Simulation summary

* reaction ZrCp2Cl2(g) + 5 SiHCl3(g) + 5 H2(g) → ZrSi2(s) + 3 SiCl4(g) + 5 C2H4(g) + 5 HCl(g): r2SCAN+rVV10//rev-vdW-DF2 (remark: this method missed its lab check, putting depositions too far uphill) ΔE$_{el}$ for the reaction 5.75 eV, free energy of reaction, ΔG$_r$, at 200 °C and a partial pressure of 1 bar for each gas 4.51 eV, free energy of reaction, ΔG$_r$, at 300 °C and a partial pressure of 1 bar for each gas 4.14 eV, free energy of reaction, ΔG$_r$, at 400 °C and a partial pressure of 1 bar for each gas 3.79 eV
* the reaction Al(EtCp)(CH3)2* → Al(CH3)2* + (EtCp)* on Al-terminated Ni2Al3(10-11): optB88-vdW//rev-vdW-DF2 (remark: the same calculation in rev-vdW-DF2 missed its lab check) energy of the activated complex relative to the reactant in the gas phase -1.83 eV
* α-cristobalite SiO2(101) with 4.9 single silanols per nm², reaction O-Si(SiCl3)Cl2* + NH3 → O-SiCl2(NH2)* + SiHCl3 (co-reactant's ligand exchange; following O-H* + Si2Cl6 → O-Si(SiCl3)Cl2* + HCl; the grafted Si is bonded to one O of the surface; SiCl3 = trichlorosilyl), 1.63 nm² cell: r2SCAN+rVV10 final length of the Si-N bond formed in the reaction 1.68 angstrom
* reconstructed amorphous InGaZnO$_4$ with OH, then OH replaced by F at 1.7 per nm², recoil ejection of F from the surface, kick along the outward normal to the F atom, which has 1 F-In bond to the surface and lies 0.55 Å below the highest atom, 1.16 nm² cell at 0 K: r2SCAN molecular dynamics (remark: not checked against measurements; the fragment may still share charge with the slab where its flight was stopped; a learned potential made the glass) est. post-escape outward K.E. of F (recoil energy 5.819 eV) 0.08 eV